formula, symmetry, case, functional, result
ordered Sn0.5625Si0.4375, "P3m1, trigonal", at 4 GPa, DFT (r2SCAN), a-axis lattice constant 4.181 angstrom; length of lattice vector c 27.90 angstrom; volumetric mass density 4.974 g/cm^3; nearest-neighbor distance averaged over all atoms 2.532 angstrom; minimum first-shell distance around Sn 2.529 angstrom; longest Sn–neighbour distance in the first coordination sphere 2.765 angstrom
CoTeCl, "C2/m, monoclinic", -, rVV10, minimum optical phonon frequency ω_min at the Γ point (imaginary modes negative) 91.53 cm-1